compound & system & method & remark & result \\
\hline
bare ruthenium(0001) & reaction Ru(EtCp)2 → C14H17Ru* + H* (by C-H scission; Ru(EtCp)2 = bis(ethylcyclopentadienyl)ruthenium) at a full inhibitor layer of aniline (bound by aniline → C6H6N* + ½ H2; 1.9 per nm²), 1.57 nm² periodic slab model & r2SCAN+rVV10 & - & reacting C-H distance at the transition state 1.45 Å; reacting H-Ru distance at the transition state 1.67 Å; reacting C-Ru distance at the transition state 2.12 Å \\
bare tungsten(110) & reaction ZrCp(NMe2)3 → C11H22N3Zr* + H* (by C-H scission; ZrCp(NMe2)3 = (cyclopentadienyl)tris(dimethylamido)zirconium) at a full inhibitor layer of aniline (bound by aniline → C6H6N* + ½ H2; 2.0 per nm²), less one molecule per cell,, 1.48 nm² periodic slab model & r2SCAN+rVV10 & - & reacting C-H distance at the transition state 1.39 Å; reacting H-W distance at the transition state 1.82 Å; reacting C-W distance at the transition state 2.41 Å \\
bare Cu(111) & reaction Hf(NMe2)4 → C8H23HfN4* + H* (by C-H scission; Hf(NMe2)4 = tetrakis(dimethylamido)hafnium) at a full inhibitor layer of butyl(dimethylamino)dimethylsilane (bound by SiMe2(nBu)(NMe2) → SiC8H20N* + ½ H2; 1.3 per nm²), less one molecule per cell,, 1.48 nm² cell & r2SCAN+rVV10 & - & reacting C-H distance at the transition state 1.88 Å; reacting H-Cu distance at the transition state 1.73 Å; reacting C-Cu distance at the transition state 3.07 Å \\
bare Mo(110) & reaction Hf(NMe2)4 → C8H23HfN4* + H* (by C-H scission; Hf(NMe2)4 = tetrakis(dimethylamido)hafnium) at a full inhibitor layer of (dimethylamino)trimethylsilane (bound by SiMe3(NMe2) → SiC5H14N* + ½ H2; 2.0 per nm²), 1.54 nm² cell & r2SCAN+rVV10 & an unconfirmed saddle; the inhibitors move aside, over an unknown barrier & reacting C-H distance at the transition state 1.59 Å; reacting H-Mo distance at the transition state 1.86 Å; reacting C-Mo distance at the transition state 2.30 Å \\
bare Co(0001) & reaction Hf(NMe2)4 → C8H23HfN4* + H* (by C-H scission; Hf(NMe2)4 = tetrakis(dimethylamido)hafnium) at a full inhibitor layer of (dimethylamino)trimethylsilane (bound by SiMe3(NMe2) → SiC5H14N* + ½ H2; 2.0 per nm²), 1.47 nm² cell & r2SCAN+rVV10 & an unconfirmed saddle; the inhibitors move aside, over an unknown barrier & reacting C-H distance at the transition state 1.75 Å; reacting H-Co distance at the transition state 1.62 Å; reacting C-Co distance at the transition state 2.31 Å \\